At the VASP (PBEsol with hybrid band edges) level, WS$_2$ doped to 10^20.7 cm⁻³ with niobium and grown at 1000 °C with the anion chemical potential a fraction 0.9 of the way from the anion-poor to the anion-rich limit shows a log10 of the hole concentration in cm⁻³ of 20.70 and a μ − μ$_{sat}$ of 0.147 eV.
According to VASP (PBEsol), 4H-SiC, doped with 10^19.7 cm⁻³ Al, grown at 1525 °C with anion share 0.8 has a log10 of the hole concentration in cm⁻³ of 18.98, a compensating charge density (log10 of the value in cm⁻³) of 14.8 and a μ − μ$_{sat}$ of -0.212 eV.